Computed values

Within HISS, tetragonal Mn2BaGe2(1 0 1) [I4/mmm, #139] (film 3.8 angstroms in thickness) (remark: doubtful) is found to have a vacuum work function of 4.4 eV.
orthorhombic ordered Cd0.5Zn0.5S(1 1 0) [Pmn21, #31] (film 10.2 angstroms in thickness) was studied in rev-vdW-DF2 (remark: doubtful: it includes the strain energy of another functional's geometry), where its surface energy γ equals 0.5 J m-2.